crystal & case & functional & length of the shortest adsorbate-to-surface O-Mo bond [angstrom] & length of the shortest adsorbate-to-surface C-Mo bond [angstrom] & largest Δr(C–O) upon adsorption [angstrom] \\
\hline
EtCOOH adsorbed on bare Mo(110) & not dissociated, surface concentration 0.89E14 cm-2 & r2SCAN+rVV10 & 2.14 & 2.17 & 0.242 \\